First-principles data

Cd2PbSe3 in C2/c, #15 was studied in r2SCAN50, where its computed lowest direct bandgap equals 3.590 eV.